Calculated properties

GGA-PBEsol gives Sr2ScAgO6 (Fm-3m) (remark: doubtful) a mean electron mass of 0.43 m_e.
GGA-PBEsol gives ordered Ba0.5Sr0.5ZrAs2O8 (C2/m, monoclinic) (+1.2% shear strain between [010] and [001]) (remark: doubtful: the differences between the cells may be largely numerical noise or rounding) a mean electron mass of 0.89 m_e.
r²SCAN+D3(BJ)-ATM predicts that AgSbS16F6 (C2/c, monoclinic) (at 0.5 GPa) (remark: doubtful) has a mean electron mass of 1.99 m_e.
r²SCAN+D3(BJ) predicts that TiNBr (R-3m) (+1.5% biaxial strain in the (0001) plane, other dimensions held) has a mean electron mass of 1.31 m_e.
WC predicts that ScMg2SbO6 (R3, rhombohedral) has a mean electron mass of 0.47 m_e.
MVS gives tungstenite (WS2) (P63/mmc, hexagonal) (+2.4% shear strain between [11-20] and [1-100]) (remark: doubtful) a mean electron mass of 0.55 m_e.
GGA-PBEsol predicts that MgCs2GeS4 (I-42m, tetragonal) (remark: doubtful) has a mean electron mass of 0.38 m_e.
GGA-PBEsol gives ZrMgTe2 (P63/mmc, hexagonal) (remark: doubtful: the gap is so narrow that the bands may be inverted) a mean electron mass of 0.60 m_e.
r²SCAN gives ordered Ba0.5Sr0.5PbSe2 (P2/m, monoclinic) a mean electron mass of 0.25 m_e.
GGA-PBEsol predicts that BaNa4As2 (R-3m, rhombohedral) (+1% biaxial strain in the (10-10) plane) has a mean electron mass of 0.07 m_e.
r²SCAN+D3(BJ) predicts that Lu2CCl2 (P-3m1, trigonal) (on the lattice of Sc2CCl2) has a mean electron mass of 0.34 m_e.
r²SCAN gives HfZr3O8 (C222) a mean electron mass of 0.65 m_e.
rev-vdW-DF2 predicts that H2HgF4 (C2/m) has a mean electron mass of 0.67 m_e.
SCAN gives C4H4FN3O (P21/c) (at 2 GPa) a mean electron mass of 2.94 m_e.
MVS gives GaBr2I (P63/mmc, hexagonal) a mean electron mass of 0.77 m_e.
LDA gives ordered MgS0.5Te0.5 (I-42d, tetragonal) a mean electron mass of 0.19 m_e.